Relaxed structures from a DFT study of Y at the (10-12)[1-210] symmetric tilt grain boundary in hcp Ru

They can include metastable forms and reference structures, such as a clean host or a free molecule. Learned potentials proposed many of the starting structures, and made any amorphous part.

A periodic cell (127 Ru and 1 Y atoms), relaxed in r2SCAN with the first 24 atoms held:
128
Lattice="5.4082 6.3328 0 -5.4082 6.3328 0 0 0 25.3881" pbc="T T T"
Ru 0 1.257 0
Ru -2.704 3.847 0
Ru 0 3.847 0
Ru 2.704 3.847 0
Ru -2.704 7.59 0
Ru 0 7.59 0
Ru 2.704 7.59 0
Ru 0 10.18 0
Ru -4.056 5.699 1.309
Ru -1.352 5.699 1.309
Ru 1.352 5.699 1.309
Ru 4.056 5.699 1.309
Ru -1.352 2.967 1.952
Ru 1.352 2.968 1.952
Ru -1.352 9.3 1.952
Ru 1.352 9.3 1.952
Ru -1.352 2.967 23.436
Ru 1.352 2.968 23.436
Ru -1.352 9.3 23.436
Ru 1.352 9.3 23.436
Ru -4.056 5.699 24.079
Ru -1.352 5.699 24.079
Ru 1.352 5.699 24.079
Ru 4.056 5.699 24.079
Ru 0.001 0.972 2.91
Ru -2.704 7.302 2.914
Ru 0 7.305 2.91
Ru 2.704 7.306 2.907
Ru -2.704 4.725 3.435
Ru 0 4.724 3.436
Ru 2.705 4.724 3.433
Ru 0.001 11.057 3.436
Ru -1.353 2.736 4.517
Ru 1.352 2.732 4.523
Ru -1.352 9.065 4.523
Ru 1.352 9.07 4.517
Ru -4.055 6.478 5.008
Ru -1.353 6.478 5.008
Ru 1.352 6.476 5.004
Ru 4.057 6.476 5.004
Ru -2.703 4.455 6.066
Ru -0.003 4.463 6.056
Ru 2.704 4.462 6.053
Ru 0.004 10.796 6.056
Ru 0 1.858 6.6
Ru -2.703 8.192 6.602
Ru 0.002 8.191 6.6
Ru 2.705 8.195 6.603
Ru 1.345 6.19 7.631
Ru 4.065 6.191 7.63
Ru -4.056 6.177 7.651
Ru -1.35 6.177 7.65
Ru -1.35 3.593 8.148
Ru 1.357 3.596 8.132
Ru -1.354 9.929 8.131
Ru 1.354 9.926 8.148
Ru 0.016 1.596 9.202
Ru -2.702 7.929 9.226
Ru -0.012 7.929 9.201
Ru 2.706 7.918 9.223
Ru 2.706 5.355 9.697
Ru -2.702 5.346 9.76
Ru 0.019 5.347 9.764
Ru -0.017 11.68 9.765
Ru 1.343 3.314 10.698
Ru -1.344 3.371 10.741
Ru -1.34 9.646 10.697
Ru 1.346 9.704 10.74
Ru 1.302 7.087 11.264
Ru 4.11 7.087 11.263
Ru -4.071 6.937 11.368
Ru -1.333 6.938 11.368
Ru 0.027 2.486 12.694
Ru -0.07 5.042 12.69
Ru -2.699 5.079 12.693
Y 2.71 5.086 12.694
Ru -2.702 8.734 12.695
Ru -0.02 8.819 12.694
Ru 2.706 8.8 12.694
Ru 0.08 11.374 12.689
Ru -4.072 6.934 14.018
Ru -1.333 6.935 14.019
Ru 1.301 7.085 14.122
Ru 4.111 7.086 14.123
Ru -1.343 3.373 14.646
Ru 1.348 9.705 14.647
Ru 1.343 3.316 14.69
Ru -1.339 9.647 14.691
Ru -2.702 5.346 15.629
Ru 0.019 5.348 15.626
Ru -0.016 11.681 15.626
Ru 2.707 5.355 15.692
Ru 0.016 1.597 16.185
Ru -2.702 7.931 16.16
Ru -0.011 7.93 16.185
Ru 2.705 7.919 16.162
Ru -1.351 3.593 17.24
Ru 1.353 9.926 17.24
Ru 1.357 3.596 17.256
Ru -1.355 9.929 17.257
Ru -4.055 6.179 17.738
Ru -1.35 6.179 17.738
Ru 1.346 6.192 17.757
Ru 4.065 6.192 17.758
Ru 0.001 1.858 18.789
Ru -2.703 8.192 18.787
Ru 0.002 8.191 18.788
Ru 2.705 8.195 18.786
Ru -2.703 4.455 19.32
Ru -0.003 4.463 19.33
Ru 2.705 4.463 19.334
Ru 0.005 10.796 19.331
Ru -4.055 6.477 20.38
Ru -1.352 6.477 20.38
Ru 1.353 6.475 20.383
Ru 4.056 6.474 20.383
Ru -1.352 2.737 20.871
Ru 1.353 2.732 20.865
Ru -1.351 9.065 20.865
Ru 1.354 9.069 20.871
Ru -2.703 4.725 21.953
Ru 0.001 4.724 21.953
Ru 2.705 4.725 21.956
Ru 0.001 11.057 21.953
Ru 0.001 0.973 22.476
Ru -2.704 7.302 22.472
Ru 0 7.305 22.477
Ru 2.704 7.306 22.479

A periodic cell (127 Ru and 1 Y atoms), relaxed in r2SCAN with the first 24 atoms held:
128
Lattice="5.4082 6.3328 0 -5.4082 6.3328 0 0 0 25.3881" pbc="T T T"
Ru 0 1.257 0
Ru -2.704 3.847 0
Ru 0 3.847 0
Ru 2.704 3.847 0
Ru -2.704 7.59 0
Ru 0 7.59 0
Ru 2.704 7.59 0
Ru 0 10.18 0
Ru -4.056 5.699 1.309
Ru -1.352 5.699 1.309
Ru 1.352 5.699 1.309
Ru 4.056 5.699 1.309
Ru -1.352 2.967 1.952
Ru 1.352 2.968 1.952
Ru -1.352 9.3 1.952
Ru 1.352 9.3 1.952
Ru -1.352 2.967 23.436
Ru 1.352 2.968 23.436
Ru -1.352 9.3 23.436
Ru 1.352 9.3 23.436
Ru -4.056 5.699 24.079
Ru -1.352 5.699 24.079
Ru 1.352 5.699 24.079
Ru 4.056 5.699 24.079
Ru -0.003 1.004 2.891
Ru -2.704 7.337 2.888
Ru 0.004 7.337 2.891
Ru 2.704 7.332 2.903
Ru -2.703 4.768 3.445
Ru -0.001 4.766 3.445
Ru 2.705 4.771 3.449
Ru 0.001 11.099 3.444
Ru -1.351 2.789 4.54
Ru 1.343 2.804 4.523
Ru -1.343 9.137 4.523
Ru 1.35 9.122 4.541
Ru 1.353 6.548 4.987
Ru 4.058 6.549 4.987
Ru -4.052 6.555 4.971
Ru -1.353 6.555 4.97
Ru -0.014 4.573 6.049
Ru 0.016 10.906 6.05
Ru -2.704 4.576 6.069
Ru 2.705 4.568 6.073
Ru -2.702 8.341 6.585
Ru 0.021 2.012 6.66
Ru -0.02 8.345 6.661
Ru 2.706 8.339 6.656
Ru -4.056 6.312 7.546
Ru -1.352 6.311 7.545
Ru 1.344 6.376 7.581
Ru 4.064 6.376 7.583
Ru 1.303 3.802 8.134
Ru -1.299 10.136 8.134
Ru -1.338 3.677 8.214
Ru 1.341 10.009 8.214
Ru -0.071 1.816 9.555
Ru -2.702 5.506 9.581
Ru -0.022 5.596 9.566
Ru 2.706 5.577 9.562
Ru 0.08 8.148 9.557
Y -2.7 8.185 9.558
Ru 2.709 8.185 9.559
Ru 0.029 11.929 9.566
Ru -1.329 3.725 10.857
Ru 1.332 10.058 10.857
Ru 1.299 3.906 10.989
Ru -1.297 10.241 10.99
Ru -4.075 6.514 11.546
Ru -1.33 6.513 11.547
Ru 1.347 6.56 11.495
Ru 4.065 6.56 11.494
Ru 0.015 2.222 12.509
Ru -0.011 8.555 12.508
Ru 2.706 8.556 12.509
Ru -2.702 8.567 12.564
Ru -2.701 4.831 13.027
Ru -0.01 4.83 13.05
Ru 2.707 4.81 13.027
Ru 0.017 11.162 13.05
Ru -4.05 6.839 14.114
Ru -1.355 6.84 14.114
Ru 1.355 6.837 14.096
Ru 4.056 6.837 14.096
Ru -1.351 3.106 14.604
Ru 1.346 3.119 14.621
Ru 1.354 9.439 14.603
Ru -1.342 9.452 14.621
Ru -2.703 5.14 15.656
Ru 0.002 5.139 15.657
Ru 2.705 5.144 15.656
Ru 0 11.472 15.657
Ru -0.002 1.421 16.18
Ru 2.706 7.745 16.171
Ru -2.702 7.753 16.184
Ru 0.006 7.754 16.18
Ru -1.352 3.452 17.233
Ru 1.353 3.45 17.235
Ru -1.351 9.783 17.236
Ru 1.354 9.785 17.233
Ru -4.055 6.053 17.746
Ru -1.352 6.052 17.746
Ru 1.353 6.058 17.754
Ru 4.057 6.059 17.754
Ru 0 1.749 18.799
Ru -2.703 8.083 18.803
Ru 0.001 8.082 18.8
Ru 2.705 8.083 18.8
Ru -2.703 4.356 19.316
Ru 0 4.359 19.319
Ru 2.705 4.361 19.322
Ru 0.001 10.692 19.319
Ru -4.056 6.395 20.377
Ru -1.352 6.395 20.377
Ru 1.351 6.393 20.377
Ru 4.057 6.393 20.377
Ru -1.352 2.663 20.869
Ru 1.352 2.663 20.868
Ru -1.352 8.997 20.869
Ru 1.353 8.996 20.869
Ru -2.704 4.672 21.943
Ru -0.001 4.671 21.943
Ru 2.704 4.671 21.944
Ru 0 11.004 21.943
Ru 0 0.943 22.475
Ru -2.704 7.276 22.475
Ru 0 7.275 22.475
Ru 2.704 7.275 22.475

A periodic cell (127 Ru and 1 Y atoms), relaxed in r2SCAN with the first 24 atoms held:
128
Lattice="5.4082 6.3328 0 -5.4082 6.3328 0 0 0 25.3881" pbc="T T T"
Ru 0 1.257 0
Ru -2.704 3.847 0
Ru 0 3.847 0
Ru 2.704 3.847 0
Ru -2.704 7.59 0
Ru 0 7.59 0
Ru 2.704 7.59 0
Ru 0 10.18 0
Ru -4.056 5.699 1.309
Ru -1.352 5.699 1.309
Ru 1.352 5.699 1.309
Ru 4.056 5.699 1.309
Ru -1.352 2.967 1.952
Ru 1.352 2.968 1.952
Ru -1.352 9.3 1.952
Ru 1.352 9.3 1.952
Ru -1.352 2.967 23.436
Ru 1.352 2.968 23.436
Ru -1.352 9.3 23.436
Ru 1.352 9.3 23.436
Ru -4.056 5.699 24.079
Ru -1.352 5.699 24.079
Ru 1.352 5.699 24.079
Ru 4.056 5.699 24.079
Ru 0 0.977 2.906
Ru -2.704 7.309 2.907
Ru 0.001 7.309 2.907
Ru 2.705 7.309 2.907
Ru -2.703 4.731 3.433
Ru 0 4.732 3.433
Ru 2.706 4.731 3.43
Ru 0 11.064 3.43
Ru -1.352 2.738 4.52
Ru 1.35 2.742 4.517
Ru -1.352 9.069 4.519
Ru 1.354 9.075 4.517
Ru -4.058 6.485 5
Ru -1.351 6.476 5.006
Ru 1.355 6.485 5
Ru 4.057 6.478 5.015
Ru -2.699 4.473 6.053
Ru -0.003 4.473 6.052
Ru 2.711 4.468 6.053
Ru -0.004 10.8 6.052
Ru -0.001 1.87 6.599
Ru -2.702 8.207 6.589
Ru 0.001 8.207 6.589
Ru 2.709 8.203 6.599
Ru -4.07 6.202 7.619
Ru -1.351 6.201 7.645
Ru 1.369 6.202 7.619
Ru 4.058 6.193 7.653
Ru 1.354 3.614 8.137
Ru 1.354 9.948 8.137
Ru -1.349 3.604 8.158
Ru -1.35 9.924 8.159
Ru -0.003 1.619 9.244
Ru -2.734 7.972 9.186
Ru 0.035 7.972 9.187
Ru 2.711 7.952 9.243
Ru -2.769 5.313 9.653
Ru 0.069 5.314 9.653
Ru 2.686 5.363 9.737
Ru 0.023 11.697 9.736
Ru 1.357 3.337 10.741
Ru 1.349 9.668 10.741
Ru -1.35 3.412 10.77
Ru -1.35 9.75 10.752
Y -1.349 6.811 11.392
Ru -4.139 6.943 11.39
Ru 1.44 6.943 11.391
Ru 4.059 6.933 11.398
Ru 0.018 2.443 12.709
Ru 2.723 5.083 12.724
Ru -2.747 8.824 12.722
Ru 0.05 8.824 12.723
Ru 2.693 8.776 12.709
Ru -0.01 11.416 12.727
Ru -2.768 4.958 12.933
Ru 0.073 4.958 12.931
Ru -4.045 6.956 14.031
Ru 1.346 6.956 14.031
Ru 4.059 6.951 14.035
Ru -1.349 7.017 14.156
Ru -1.35 3.335 14.666
Ru 1.342 3.331 14.692
Ru -1.35 9.643 14.668
Ru 1.367 9.665 14.691
Ru 2.71 5.328 15.635
Ru -0.001 11.66 15.635
Ru -2.704 5.331 15.651
Ru 0.005 5.331 15.651
Ru 0.007 1.573 16.172
Ru -2.71 7.924 16.196
Ru 0.01 7.924 16.195
Ru 2.702 7.905 16.172
Ru -1.351 3.575 17.244
Ru 1.352 3.573 17.252
Ru -1.351 9.918 17.254
Ru 1.354 9.906 17.251
Ru -4.061 6.17 17.747
Ru 1.36 6.171 17.747
Ru 4.058 6.164 17.734
Ru -1.351 6.168 17.756
Ru -0.002 1.853 18.795
Ru -2.705 8.183 18.802
Ru 0.003 8.184 18.802
Ru 2.708 8.185 18.795
Ru -2.701 4.454 19.329
Ru -0.001 4.455 19.33
Ru 2.705 4.453 19.334
Ru 0.001 10.786 19.334
Ru -4.055 6.465 20.379
Ru -1.351 6.466 20.384
Ru 1.353 6.465 20.379
Ru 4.057 6.469 20.382
Ru -1.351 2.724 20.868
Ru 1.353 2.727 20.87
Ru -1.351 9.061 20.873
Ru 1.353 9.059 20.87
Ru -2.704 4.721 21.955
Ru 0.001 4.721 21.955
Ru 2.704 4.72 21.954
Ru 0 11.053 21.954
Ru 0 0.971 22.479
Ru -2.704 7.304 22.478
Ru 0.001 7.304 22.479
Ru 2.705 7.304 22.479

A periodic cell (127 Ru and 1 Y atoms), relaxed in r2SCAN with the first 24 atoms held:
128
Lattice="5.4082 6.3328 0 -5.4082 6.3328 0 0 0 25.3881" pbc="T T T"
Ru 0 1.257 0
Ru -2.704 3.847 0
Ru 0 3.847 0
Ru 2.704 3.847 0
Ru -2.704 7.59 0
Ru 0 7.59 0
Ru 2.704 7.59 0
Ru 0 10.18 0
Ru -4.056 5.699 1.309
Ru -1.352 5.699 1.309
Ru 1.352 5.699 1.309
Ru 4.056 5.699 1.309
Ru -1.352 2.967 1.952
Ru 1.352 2.968 1.952
Ru -1.352 9.3 1.952
Ru 1.352 9.3 1.952
Ru -1.352 2.967 23.436
Ru 1.352 2.968 23.436
Ru -1.352 9.3 23.436
Ru 1.352 9.3 23.436
Ru -4.056 5.699 24.079
Ru -1.352 5.699 24.079
Ru 1.352 5.699 24.079
Ru 4.056 5.699 24.079
Ru 0.004 0.972 2.908
Ru -2.704 7.305 2.909
Ru -0.003 7.305 2.908
Ru 2.705 7.3 2.916
Ru -0.002 4.722 3.434
Ru 2.704 4.718 3.441
Ru 0.003 11.055 3.435
Ru -2.704 4.714 3.45
Ru -1.354 2.727 4.52
Ru 1.353 2.732 4.519
Ru -1.354 9.064 4.519
Ru 1.355 9.06 4.521
Ru -4.056 6.473 5.008
Ru -1.351 6.474 5.008
Ru 1.353 6.473 4.993
Ru 4.057 6.473 4.993
Ru -2.703 4.46 6.066
Ru -0.002 4.459 6.059
Ru 2.705 4.469 6.083
Ru 0.003 10.792 6.059
Ru 0.007 1.874 6.604
Ru -2.703 8.197 6.612
Ru -0.004 8.207 6.604
Ru 2.705 8.174 6.617
Ru 1.317 6.2 7.583
Ru 4.095 6.2 7.583
Ru -4.054 6.184 7.657
Ru -1.351 6.183 7.657
Ru 1.323 3.537 8.124
Ru -1.319 9.87 8.125
Ru -1.329 3.606 8.151
Ru 1.333 9.938 8.15
Ru 2.707 8.014 9.215
Ru -0.019 1.556 9.255
Ru -2.702 7.944 9.254
Ru 0.023 7.89 9.255
Ru -2.702 5.341 9.777
Ru -0.083 5.336 9.778
Ru 0.087 11.668 9.778
Y 2.706 5.35 9.856
Ru 1.302 3.247 10.776
Ru -1.351 3.332 10.763
Ru -1.3 9.581 10.777
Ru 1.354 9.664 10.761
Ru -4.059 6.941 11.411
Ru -1.345 6.943 11.41
Ru 1.286 7.027 11.46
Ru 4.127 7.028 11.459
Ru -2.699 5.076 12.714
Ru 0.014 5.073 12.722
Ru -2.702 8.8 12.716
Ru 2.707 8.816 12.723
Ru -0.007 11.406 12.723
Ru -0.012 2.487 12.753
Ru 0.02 8.821 12.752
Ru 2.708 5.047 12.872
Ru -4.054 6.952 14.031
Ru -1.349 6.953 14.031
Ru 1.348 6.963 14.063
Ru 4.065 6.964 14.064
Ru -1.355 3.359 14.689
Ru 1.366 3.357 14.681
Ru -1.363 9.689 14.681
Ru 1.359 9.692 14.69
Ru -2.702 5.356 15.641
Ru 0 5.352 15.649
Ru 0.004 11.684 15.648
Ru 2.706 5.355 15.651
Ru 0.001 1.6 16.173
Ru -2.702 7.933 16.163
Ru 0.003 7.933 16.172
Ru 2.706 7.94 16.172
Ru -1.35 3.592 17.257
Ru 1.353 3.592 17.253
Ru -1.351 9.924 17.253
Ru 1.352 9.925 17.257
Ru -4.055 6.184 17.742
Ru -1.351 6.184 17.742
Ru 1.351 6.182 17.746
Ru 4.06 6.183 17.746
Ru 0.002 1.864 18.795
Ru -2.703 8.196 18.79
Ru 0.001 8.197 18.795
Ru 2.705 8.194 18.794
Ru -2.703 4.464 19.333
Ru 0.001 4.465 19.333
Ru 2.705 4.465 19.332
Ru 0.001 10.797 19.333
Ru -4.055 6.475 20.379
Ru -1.352 6.475 20.379
Ru 1.353 6.475 20.38
Ru 4.056 6.475 20.38
Ru -1.351 2.733 20.87
Ru 1.353 2.734 20.869
Ru -1.352 9.066 20.869
Ru 1.353 9.067 20.87
Ru -2.703 4.725 21.955
Ru 0.001 4.726 21.956
Ru 2.705 4.726 21.955
Ru 0 11.058 21.956
Ru 0.001 0.973 22.477
Ru -2.704 7.306 22.477
Ru 0 7.306 22.478
Ru 2.704 7.306 22.478

A periodic cell (127 Ru and 1 Y atoms), relaxed in r2SCAN with the first 24 atoms held:
128
Lattice="5.4082 6.3328 0 -5.4082 6.3328 0 0 0 25.3881" pbc="T T T"
Ru 0 1.257 0
Ru -2.704 3.847 0
Ru 0 3.847 0
Ru 2.704 3.847 0
Ru -2.704 7.59 0
Ru 0 7.59 0
Ru 2.704 7.59 0
Ru 0 10.18 0
Ru -4.056 5.699 1.309
Ru -1.352 5.699 1.309
Ru 1.352 5.699 1.309
Ru 4.056 5.699 1.309
Ru -1.352 2.967 1.952
Ru 1.352 2.968 1.952
Ru -1.352 9.3 1.952
Ru 1.352 9.3 1.952
Ru -1.352 2.967 23.436
Ru 1.352 2.968 23.436
Ru -1.352 9.3 23.436
Ru 1.352 9.3 23.436
Ru -4.056 5.699 24.079
Ru -1.352 5.699 24.079
Ru 1.352 5.699 24.079
Ru 4.056 5.699 24.079
Ru 0 0.978 2.906
Ru -2.702 7.311 2.913
Ru -0.002 7.311 2.913
Ru 2.705 7.311 2.906
Ru -2.702 4.733 3.433
Ru -0.002 4.733 3.433
Ru 2.703 4.732 3.431
Ru 0.002 11.064 3.431
Ru -1.352 2.734 4.529
Ru 1.347 2.741 4.52
Ru -1.352 9.071 4.517
Ru 1.356 9.074 4.52
Ru -4.055 6.481 5.006
Ru -1.351 6.482 5.012
Ru 1.353 6.481 5.006
Ru 4.057 6.487 5.009
Ru 2.691 4.488 6.041
Ru 0.016 10.82 6.041
Ru -2.706 4.47 6.061
Ru 0.003 4.469 6.06
Ru 0.001 1.877 6.61
Ru -2.701 8.219 6.6
Ru -0.001 8.218 6.6
Ru 2.705 8.209 6.61
Ru -4.028 6.208 7.62
Ru 1.326 6.208 7.62
Ru 4.057 6.19 7.636
Ru -1.351 6.203 7.658
Ru -1.35 9.956 8.075
Ru -1.349 3.606 8.158
Ru 1.372 3.601 8.167
Ru 1.337 9.935 8.168
Ru -2.737 7.903 9.22
Ru 0.037 7.904 9.221
Ru -0.001 1.641 9.251
Ru 2.71 7.974 9.251
Ru 2.629 5.443 9.656
Ru 0.079 11.776 9.656
Ru -2.704 5.36 9.753
Ru 0.005 5.361 9.752
Ru -1.351 3.375 10.763
Ru 1.274 3.357 10.754
Ru 1.432 9.69 10.755
Y -1.351 9.852 10.831
Ru 4.059 6.848 11.415
Ru -4.057 6.912 11.411
Ru -1.349 6.86 11.419
Ru 1.36 6.913 11.411
Ru -0.001 2.43 12.71
Ru 2.712 8.762 12.71
Ru -2.705 5.02 12.755
Ru 0.011 5.021 12.757
Ru -2.762 8.746 12.751
Ru 0.065 8.747 12.751
Ru 2.671 5.059 12.914
Ru 0.042 11.392 12.913
Ru -1.349 6.947 14.023
Ru -4.05 6.966 14.061
Ru 1.351 6.965 14.062
Ru 4.059 6.954 14.055
Ru -1.349 3.327 14.665
Ru 1.334 3.329 14.688
Ru -1.35 9.645 14.656
Ru 1.376 9.662 14.688
Ru -2.696 5.324 15.646
Ru -0.004 5.324 15.646
Ru 2.708 5.317 15.645
Ru 0 11.65 15.644
Ru -0.002 1.573 16.183
Ru -2.702 7.907 16.171
Ru 0.002 7.907 16.171
Ru 2.711 7.906 16.183
Ru -1.351 3.575 17.245
Ru -1.35 9.901 17.241
Ru 1.353 3.576 17.254
Ru 1.354 9.908 17.254
Ru -4.053 6.168 17.745
Ru -1.35 6.168 17.742
Ru 1.353 6.168 17.745
Ru 4.058 6.166 17.746
Ru 0.001 1.847 18.797
Ru -2.701 8.184 18.794
Ru 0 8.184 18.794
Ru 2.706 8.18 18.797
Ru -2.702 4.45 19.331
Ru 0 4.45 19.331
Ru 2.706 4.45 19.329
Ru 0 10.783 19.329
Ru -4.055 6.464 20.378
Ru -1.351 6.464 20.378
Ru 1.353 6.464 20.378
Ru 4.057 6.463 20.38
Ru -1.351 2.723 20.868
Ru 1.353 2.724 20.868
Ru -1.351 9.058 20.869
Ru 1.353 9.057 20.869
Ru -2.703 4.718 21.953
Ru 0.001 4.717 21.953
Ru 2.705 4.719 21.953
Ru 0.001 11.052 21.953
Ru 0.001 0.969 22.477
Ru -2.704 7.303 22.478
Ru 0.001 7.302 22.478
Ru 2.704 7.302 22.477

A periodic cell (127 Ru and 1 Y atoms), relaxed in r2SCAN with the first 24 atoms held:
128
Lattice="5.4082 6.3328 0 -5.4082 6.3328 0 0 0 25.3881" pbc="T T T"
Ru 0 1.257 0
Ru -2.704 3.847 0
Ru 0 3.847 0
Ru 2.704 3.847 0
Ru -2.704 7.59 0
Ru 0 7.59 0
Ru 2.704 7.59 0
Ru 0 10.18 0
Ru -4.056 5.699 1.309
Ru -1.352 5.699 1.309
Ru 1.352 5.699 1.309
Ru 4.056 5.699 1.309
Ru -1.352 2.967 1.952
Ru 1.352 2.968 1.952
Ru -1.352 9.3 1.952
Ru 1.352 9.3 1.952
Ru -1.352 2.967 23.436
Ru 1.352 2.968 23.436
Ru -1.352 9.3 23.436
Ru 1.352 9.3 23.436
Ru -4.056 5.699 24.079
Ru -1.352 5.699 24.079
Ru 1.352 5.699 24.079
Ru 4.056 5.699 24.079
Ru 0 0.972 2.912
Ru -2.704 7.305 2.91
Ru 0.001 7.305 2.912
Ru 2.704 7.305 2.911
Ru -2.704 4.723 3.436
Ru 0.001 4.725 3.438
Ru 2.704 4.725 3.438
Ru 0 11.057 3.437
Ru -1.352 2.734 4.52
Ru 1.353 2.732 4.522
Ru -1.353 9.065 4.522
Ru 1.352 9.066 4.52
Ru -4.055 6.477 5.01
Ru -1.351 6.477 5.01
Ru 1.355 6.476 5.008
Ru 4.055 6.476 5.009
Ru -2.703 4.465 6.058
Ru -0.002 4.465 6.059
Ru 2.706 4.457 6.064
Ru 0.004 10.798 6.059
Ru 0 1.861 6.602
Ru -2.703 8.191 6.609
Ru 0.003 8.194 6.602
Ru 2.705 8.193 6.609
Ru -4.052 6.185 7.645
Ru -1.354 6.185 7.645
Ru 1.357 6.18 7.648
Ru 4.053 6.179 7.647
Ru -1.351 3.588 8.137
Ru 1.358 3.591 8.127
Ru -1.354 9.924 8.128
Ru 1.354 9.92 8.137
Ru 0.005 1.595 9.232
Ru -0.002 7.927 9.231
Ru 2.706 7.931 9.228
Ru -2.702 7.959 9.283
Ru 0 5.365 9.732
Ru 0.002 11.698 9.733
Ru 2.706 5.339 9.76
Ru -2.702 5.363 9.754
Ru -1.355 3.365 10.721
Ru 1.288 3.38 10.678
Ru -1.285 9.711 10.678
Ru 1.358 9.699 10.721
Ru -4.111 6.877 11.354
Ru -1.292 6.877 11.355
Ru 1.344 6.97 11.359
Ru 4.069 6.971 11.359
Ru -0.106 2.461 12.695
Ru 0.055 5.008 12.69
Ru -2.7 5.073 12.69
Ru 2.709 5.202 12.688
Y -2.702 8.794 12.697
Ru 0.112 8.794 12.695
Ru 2.707 8.812 12.694
Ru -0.045 11.341 12.69
Ru -4.113 6.872 14.031
Ru -1.292 6.873 14.031
Ru 1.344 6.965 14.025
Ru 4.068 6.966 14.026
Ru -1.355 3.37 14.667
Ru 1.289 3.384 14.711
Ru -1.284 9.716 14.71
Ru 1.359 9.703 14.667
Ru 2.706 5.342 15.632
Ru -2.702 5.366 15.637
Ru 0.001 5.367 15.659
Ru 0.002 11.7 15.659
Ru -2.703 7.961 16.103
Ru 0.005 1.598 16.154
Ru -0.002 7.93 16.154
Ru 2.706 7.933 16.157
Ru -1.352 3.589 17.251
Ru 1.357 3.593 17.261
Ru -1.355 9.925 17.261
Ru 1.353 9.922 17.251
Ru -4.051 6.188 17.743
Ru -1.354 6.188 17.743
Ru 1.357 6.183 17.741
Ru 4.053 6.182 17.741
Ru 0 1.861 18.787
Ru -2.703 8.192 18.78
Ru 0.003 8.195 18.787
Ru 2.706 8.194 18.779
Ru -2.703 4.466 19.329
Ru -0.002 4.466 19.328
Ru 2.705 4.458 19.323
Ru 0.004 10.799 19.328
Ru -4.055 6.476 20.378
Ru -1.351 6.477 20.378
Ru 1.355 6.476 20.38
Ru 4.055 6.476 20.379
Ru -1.351 2.735 20.868
Ru 1.354 2.733 20.865
Ru -1.352 9.066 20.866
Ru 1.353 9.067 20.867
Ru -2.704 4.723 21.952
Ru 0.001 4.724 21.951
Ru 2.705 4.725 21.952
Ru 0.001 11.057 21.951
Ru 0 0.973 22.474
Ru -2.704 7.305 22.475
Ru 0.001 7.305 22.475
Ru 2.704 7.305 22.476

A slab (128 Ru and 1 Y atoms), relaxed in r2SCAN with the first 24 atoms held:
129
Lattice="5.4082 6.3328 0 -5.4082 6.3328 0 0 0 37.48" pbc="T T F"
Ru -1.355 2.979 18.369
Ru 1.349 2.979 18.369
Ru -1.355 9.312 18.369
Ru 1.349 9.312 18.369
Ru -4.059 5.704 19.002
Ru -1.355 5.704 19.002
Ru 1.349 5.704 19.002
Ru 4.053 5.704 19.002
Ru -0.003 1.263 20.306
Ru -2.707 3.853 20.322
Ru -0.003 3.853 20.322
Ru 2.701 3.853 20.322
Ru -2.707 7.596 20.306
Ru -0.003 7.596 20.306
Ru 2.701 7.596 20.306
Ru -0.003 10.186 20.322
Ru -4.059 5.711 21.623
Ru -1.355 5.711 21.623
Ru 1.349 5.712 21.623
Ru 4.053 5.711 21.623
Ru -1.355 2.977 22.276
Ru 1.349 2.977 22.276
Ru -1.355 9.31 22.276
Ru 1.349 9.31 22.276
Y 1.342 4.056 5.559
Ru -4.055 6.765 6.475
Ru -1.337 6.784 6.481
Ru 1.354 6.81 6.455
Ru 4.043 6.783 6.481
Ru -0.001 2.431 7.437
Ru -2.699 8.765 7.437
Ru -0.006 8.786 7.449
Ru 2.712 8.786 7.449
Ru -2.702 5.089 7.908
Ru -0.025 5.072 7.92
Ru 2.728 5.073 7.918
Ru -0.002 11.421 7.908
Ru -4.056 7.055 8.943
Ru 1.352 7.071 8.938
Ru -1.346 7.066 8.962
Ru 4.049 7.066 8.962
Ru -1.346 3.334 9.516
Ru 1.352 3.329 9.506
Ru -1.358 9.667 9.516
Ru 1.353 9.663 9.512
Ru -2.707 5.33 10.551
Ru 0.001 5.338 10.563
Ru 2.703 5.338 10.562
Ru 0.002 11.663 10.551
Ru 0.001 1.592 11.067
Ru -2.706 7.925 11.068
Ru 0.004 7.925 11.072
Ru 2.7 7.925 11.072
Ru -1.353 3.611 12.139
Ru 1.351 3.608 12.137
Ru -1.353 9.944 12.139
Ru 1.351 9.941 12.135
Ru -4.057 6.193 12.649
Ru -1.356 6.196 12.649
Ru 1.351 6.194 12.65
Ru 4.058 6.196 12.649
Ru -0.002 1.873 13.699
Ru -2.705 8.205 13.7
Ru -0.001 8.206 13.701
Ru 2.702 8.206 13.701
Ru -2.706 4.468 14.237
Ru -0.001 4.467 14.235
Ru 2.702 4.467 14.235
Ru -0.002 10.801 14.237
Ru -4.058 6.482 15.287
Ru -1.354 6.482 15.287
Ru 1.35 6.48 15.289
Ru 4.054 6.482 15.287
Ru -1.354 2.738 15.786
Ru 1.35 2.738 15.786
Ru -1.354 9.071 15.786
Ru 1.35 9.071 15.787
Ru -2.706 4.73 16.863
Ru -0.002 4.729 16.862
Ru 2.703 4.729 16.862
Ru -0.001 11.063 16.863
Ru -0.002 0.981 17.398
Ru -2.707 7.313 17.398
Ru -0.003 7.314 17.399
Ru 2.702 7.314 17.399
Ru -0.003 0.98 23.232
Ru -2.707 7.313 23.232
Ru -0.003 7.313 23.232
Ru 2.701 7.313 23.232
Ru -2.706 4.73 23.766
Ru -0.002 4.73 23.766
Ru 2.702 4.73 23.766
Ru -0.002 11.063 23.766
Ru -1.354 2.742 24.86
Ru 1.35 2.742 24.86
Ru -1.354 9.075 24.86
Ru 1.35 9.075 24.86
Ru -4.058 6.49 25.33
Ru -1.354 6.49 25.33
Ru 1.35 6.49 25.33
Ru 4.054 6.49 25.33
Ru -2.706 4.472 26.396
Ru -0.002 4.472 26.396
Ru 2.702 4.472 26.396
Ru -0.002 10.805 26.396
Ru -0.002 1.861 26.942
Ru -2.706 8.193 26.942
Ru -0.002 8.193 26.942
Ru 2.702 8.193 26.942
Ru -4.057 6.204 27.968
Ru -1.353 6.204 27.968
Ru 1.351 6.204 27.968
Ru 4.055 6.204 27.968
Ru -1.354 3.608 28.525
Ru 1.35 3.608 28.525
Ru -1.354 9.941 28.525
Ru 1.35 9.94 28.525
Ru -0.002 1.621 29.576
Ru -2.706 7.954 29.576
Ru -0.002 7.954 29.576
Ru 2.702 7.954 29.576
Ru -2.705 5.312 30.031
Ru -0.001 5.312 30.031
Ru 2.704 5.312 30.031
Ru -0.001 11.645 30.031
Ru -1.354 3.325 30.985
Ru 1.35 3.325 30.985
Ru -1.354 9.658 30.985
Ru 1.35 9.658 30.985
